Q: What does DFT-r2SCAN give for intermetallic W3Al4 [I4/mmm, No. 139]?
A: The d_NN(W–W) is 2.67 angstrom and the first-neighbor distance r(W–Al) is 2.69 angstrom.

Task: estimate the DFT-r2SCAN result for the cesium zinc palladium fluoride Cs2ZnPdF6 [Fm-3m, No. 225].
Answer: largest spin magnetic moment in an atom-centered sphere 1.42 μB